Computed values

[DFT (r2SCAN)] cobalt disilicide (CoSi2) in Fm-3m, F bound to the Si vacancy, F next to 1 Si and 2 Co (remark: not checked against measurements): Eb of interstitial F to the vacancy (no ZPE, Eb > 0 for attraction) = 1.14 eV, ZPE-corrected binding energy of interstitial fluorine to the vacancy (positive for attraction) = 1.13 eV